Calculated properties

r2SCAN predicts that Ga3Hf2Rh6Zr in Immm, No. 71 has a mean Zr–neighbor distance (12 nearest neighbors) of 2.819 angstrom.

r2SCAN predicts that Au4Ba2Ga4HfZr in Imm2, No. 44 has a mean Zr–neighbor distance (12 nearest neighbors) of 2.974 angstrom.